NbSnC<sub>2</sub> in P-4m2, #115
functional: MACE-MPA-0 (machine-learned potential)
compression modulus: 88 GPa

Ba<sub>3</sub>HfSn<sub>2</sub>O<sub>9</sub> in P4/mmm, #123
functional: HSE06@PBE
theoretical direct band gap: 3.533 eV

rock salt HfN
functional: optB88-vdW
density of states within about 0.2 eV of the Fermi energy: 0.300 states/eV per atom
Fermi velocity averaged over the Fermi surface: 11.08 10⁵ m/s

ZrCuHg<sub>2</sub> in F-43m, #216, (001)-plane biaxial strain: +2%
functional: PET-MAD-S 1.6 (machine-learned potential)
strain energy: 2.572 meV/atom
direction-averaged in-plane stress σ<sub>ip</sub> (positive for tension): 1.124 GPa

Pd2GeSi in P21/m
functional: rSCAN
remark: doubtful: it includes the strain energy of another functional's geometry
ΔH<sub>f</sub>: -0.46 eV atom⁻¹

BiSbTe<sub>3</sub> in R3m, #160
functional: HSEsol
theoretical direct band gap: 0.277 eV

SbP4TaO10 in Pc
functional: r2SCAN+D3(BJ)-ATM
electron effective mass: 2.03 m_0

Ta<sub>3</sub>TiVC<sub>5</sub> in I4mm, #107, uniaxial [001] strain of +2.25%
functional: MACE-MPA-0 (machine-learned potential)
average volume per atom: 10.8 Å3/atom

PbNbCSn in P3m1, #156
functional: GGA-PBE
calculated density: 8.067 g/cc
mean nearest-neighbour distance: 2.326 angstrom
lattice constant a: 3.407 angstrom
cell parameter along the c axis: 8.820 angstrom
mean distance between the Nb site and its first-shell neighbors: 1.948 angstrom

MnS in P6<sub>3</sub>/mmc, #194
functional: HSE03
remark: not the ground state
magnetic moment: 2.50 μB per atom

PbHgSSe in R3m, #160
functional: GGA-PBE
remark: doubtful: it includes the strain energy of another functional's geometry
ΔH<sub>f</sub>: -0.25 eV atom⁻¹

NaCr7O12 in Im-3
functional: r²SCAN
largest local magnetic moment (spin contribution): 2.990 μB

InGa<sub>2</sub>As<sub>3</sub> in P3m1, #156
functional: optB88-vdW
average volume per atom: 26.1 Å3/atom

ScCl2 in Fm-3m
functional: PET-OMat-S (machine-learned potential)
average volume per atom: 22.3 Å3/atom

AgBiGe2P4 in I-4, +1% biaxial strain in the (001) plane
functional: DFT-LDA
average volume per atom: 22.4 Å3/atom

PbSrTa<sub>2</sub>O<sub>6</sub> in P4/mmm, #123, (110)-plane biaxial strain: +1.5%
functional: GGA-PBE
density of states within about 0.2 eV of the Fermi energy: 0.364 states/eV per atom

WMoS<sub>3</sub>Se in P3m1, #156, (0001)-plane biaxial strain: +2.4%
functional: r2SCAN+D3(BJ)
electron effective mass: 0.40 m_0

Co3Ag3Sn2 in R3m, no spin
functional: DFT-LDA
remark: doubtful: it includes the strain energy of another functional's geometry
ΔE vs. the FM-initialized calculation: 33.89 meV per Co atom

KBiSn<sub>2</sub>O<sub>6</sub> in Amm2, #38, uniaxial [010] strain of +1%
functional: GGA-PBE
hole effective mass m<sub>h</sub>* harmonically averaged over directions: 1.652 m_0
strain energy: 0.691 meV/atom
uniaxial tensile stress (negative in compression): 1.724 GPa

Mn<sub>5</sub>Tl<sub>3</sub>O<sub>14</sub> in P31m, #157
functional: PBE+U
largest local magnetic moment (spin contribution): 3.000 μB

Mg<sub>3</sub>ZnF<sub>8</sub> in Cmmm, #65
functional: SevenNet-l3i5 (machine-learned potential)
average volume per atom: 11.5 Å3/atom

W<sub>2</sub>MoSi<sub>6</sub> in C222, #21, (100)-plane biaxial strain: -0.8%
functional: PET-MAD-S 1.6 (machine-learned potential)
strain energy: 2.557 meV/atom
direction-averaged in-plane stress σ<sub>ip</sub> (positive for tension): -3.812 GPa

TaSnSe4 in P2/m
functional: rev-vdW-DF2
minimum optical phonon frequency ω<sub>min</sub> at the Γ point (imaginary modes negative): -87.80 cm-1

Mg<sub>3</sub>H<sub>4</sub>O<sub>5</sub> in P-3m1, #164, +2% uniaxial deformation along [1-100], cell otherwise fixed
functional: r2SCAN+rVV10
electron effective mass: 0.45 m_0